Calculated properties

According to r2SCAN+rVV10//rev-vdW-DF2, the reaction Hf(MeCp)2(NH)* → Hf(MeCp)(NH)* + (MeCp)* on Hf/N-terminated HfN(100) (remark: this method puts whole depositions too far uphill; an adsorbate's ring lies on the surface, and has nearly left its metal) has a ΔE$_{rxn}$ (species adsorbed separately) of -0.14 eV.
According to hybrid DFT (HSE06), interstitial oxygen near the interface between amorphous Al$_{2}$O$_{3}$ and the underlying amorphous In$_{3}$GaZn$_{2}$O$_{8}$ (7.3 Å into the amorphous In3GaZn2O8 from interface 2, bonded to 1 In + 1 O + 1 Zn at charge +2, bonded to 2 In + 2 Zn at charge -2) (remark: one site in one model; a metastable level; the glass itself may hold the carrier; this method missed its lab check; includes rebonding) has a vertical charge transition level above the VBM of amorphous In$_{3}$GaZn$_{2}$O$_{8}$ (charge -1 → -2) of 2.83 eV, a lattice relaxation energy following the vertical -1 → -2 transition of 1.40 eV, a vertical charge transition level above the VBM of amorphous In$_{3}$GaZn$_{2}$O$_{8}$ (charge -2 → -1) of 0.29 eV, a lattice relaxation energy following the vertical -2 → -1 transition of 1.14 eV and a total mass-weighted displacement, -1/-2 of 5.1 amu^½ Å.
At the r2SCAN on r2SCAN+rVV10 geometries level, a C atom (in a molecule with no bond to the surface; bonded to H, 2 C and Co; one of 5 alike) of intact adsorbed CoCp(CO)2 on hydroxylated α-Al2O3(0001), with 15.3 bridging OH per nm² (coverage 0.73 per nm²) shows a Bader atomic charge q(C) in the electronic ground state of 0.01 e, a Bader charge of C with the core hole (hole charge included) of -1.25 e, a Bader electrons gained by the adsorbate upon core-hole creation (overestimates the charge transfer) of 0.07 and a spread of the C 1s initial-state shifts across like atoms (highest minus lowest) of 0.40 eV.
At the r2SCAN+rVV10 level, single Ca atom on free-standing ML 1T-TiS$_{2}$ with a top-bottom S vacancy pair at the shortest possible separation (remark: this method missed its lab check; includes a lasting relaxation of the sheet; the empty opening is metastable) shows an E$_{ads}$ at the most favorable site, referenced to the isolated atom, positive for binding of 4.69 eV, a ΔE at the most stable site vs. bulk Ca of -2.45 eV and an energy change from an adatom on the pristine sheet to the most stable site of 0.32 eV.
At the HSE06 on r2SCAN geometries level, an O atom (bonded to 1 Ga and 2 Zn; 3.58 Å from the defect) at an O vacancy holding two H (charge +2; as one H on metal and a hydroxyl; the missing O was bonded to 4 Zn; nearest metals Zn at 1.8 Å, Zn at 1.9 Å, Zn at 2.1 Å, Zn at 2.4 Å and Zn at 3.4 Å) in amorphous oxide of Ga and Zn in the atomic ratio 1:2 (remark: such values missed their lab check; a learned potential made the glass) shows a ¹⁷O quadrupole coupling constant (C_Q) of 4.04 MHz.
According to hybrid DFT (HSE06), a Mo dopant on a Zn site (Mo$_\text{Zn}$) in zinc monoxide (ZnO) (net spin 0 μB at charge +4 and 1 μB at charge +3) (remark: an unsure charge correction; such values missed their lab check) has a ΔE$_{rel}$ at q = +4, initial geometry q = +3 of 1.03 eV, a Huang-Rhys parameter for charge state +4, from the relaxed geometry of charge state +3 of 35, an accepting-mode phonon energy ħΩ for charge state +4, along the +4/+3 configuration coordinate of 25 meV, a ΔE$_{rel}$ at q = +3, initial geometry q = +4 of 1.16 eV, a Huang-Rhys parameter for charge state +3, from the relaxed geometry of charge state +4 of 39 and an accepting-mode phonon energy ħΩ for charge state +3, along the +4/+3 configuration coordinate of 26 meV.
According to HSE06-D3(BJ)//r2SCAN+rVV10, the etch step (*Ge)2(*GeH)Ge(SH) + H2O(g) + H2O(g) → (*Ge)2Ge(OH)(SH) + *GeH2 + H2O(g) (H2O breaking the Ge-Ge dimer bond, with a second H2O as the proton's relay) on Ge(100)-(2×1) with one SH and one H on each dimer, all SH on the same side of the dimer row (at a site where one Ge atom starts bonded to S at 2.26, Ge at 2.45, Ge at 2.46, Ge at 2.50 Å, 1.28 nm² cell) (remark: not checked against measurements) has a total adsorption energy of both molecules before reaction, negative if bound of -0.96 eV, an overall reaction energy, separated reactants to separated products of 0.07 eV, a reaction energy to the adsorbed products, referenced to the separated reactants, excluding desorption of -0.28 eV and a product desorption energy of 0.34 eV.
According to r2SCAN+rVV10, the band of the S-H stretch of SH bonded to Zn (one mode per cell) at the reacting site before the step S-H* + MoO2Cl2 → S-MoO2Cl* + HCl on zinc-blende ZnS(110) with 1 ML of H$_{2}$S (one per surface Zn), one-third dissociated into SH and H (1.2 nm² cell) has a harm. freq. of 2650 1/cm, a Morse-corrected vibrational frequency of 2543 1/cm and a ν̃_harm with H replaced by ²H of 1902 1/cm.
At the RPBE on r2SCAN+rVV10 geometries level, a shorted metal/AlN/metal structure ((0001)-oriented wurtzite film, Ru(0001) electrodes) (8 cation planes thick, hcp Ru strained to fit the film, abrupt single-domain model, with 1 N added for each outermost cation at its top interface, polarized away from the top interface) (remark: not checked against measurements; includes any change in the interface's reconstruction) shows an uncorrected reaction energy for N uptake by the stoichiometric interface from N$_{2}$ at 0 K of 1.28 eV per N added.
At the one-shot HSE06 on r2SCAN+rVV10 orbitals and geometries level, a free-standing (101) slab of tetragonal (P42/nmc) Hf$_{0.5}$Zr$_{0.5}$O$_{2}$ with 5 cation layers (indexed on a 3.6 × 3.6 × 5.2 Å cell, Hf and Zr in alternate planes, with 3 H2O taken up on each face per 45 Å² cell) (remark: not checked against measurements; it may have no barrier to the lower form; sensitive to the arrangement of H; only metastable; the k-mesh can miss a band edge) shows a bulk-based EA of the surface with the lower E$_{vac}$ of 1.11 eV.
At the LAK ΔSCF on r2SCAN geometries level, an O atom (of a hydroxyl; neighbours In at 2.12 Å (which has 5 O), In at 2.19 Å (6 O); H at 0.988 Å; 0.99 Å from the defect) at interstitial H (charge +1; as a hydroxyl; nearest metals In at 2.5 Å, In at 2.6 Å, In at 2.7 Å, In at 2.8 Å and In at 3.0 Å) in amorphous form of In$_{2}$O$_{3}$ (remark: a learned potential made the glass; without the cell's charged background, about 0.2 eV higher per unit of positive charge) shows an E$_{B}$(O 1s) − ⟨E$_{B}$(O 1s, defect-free film)⟩ of 1.51 eV.
According to ωB97M-V//ωB97X-D3(BJ), an intermediate of the gas-phase ligand exchange Pt(CH3)3Cp + Zn(C2H5)2 → Pt(C2H5)(CH3)2Cp + Zn(C2H5)(CH3) (singlet, with both the old and the new bonds) (remark: not checked against measurements) has a 298 K enthalpy referenced to the isolated reactants of 78.4 kJ/mol.